Simulation summary

Formula	System	Method	Shortest bond length from Hf to the ligand's O [Å]	Longest bond length from Hf to the ligand's O [Å]	Bond length from Hf to the ligand's OH [Å]	Shortest bond length from Hf to hydroxide [Å]	Longest bond length from Hf to hydroxide [Å]	Shortest bond length from Hf to water [Å]
aqueous [Hf(HO2)2(OH)2(H2O)2] complex	distorted pentagonal bipyramidal, singlet, ligand bound by 2 O and 1 OH, protonated at O and coordinated O; ligand, in any protonation state: peroxide	B3LYP-D4/C-PCM with no outer waters	2.097	2.110	2.305	2.022	2.035	2.323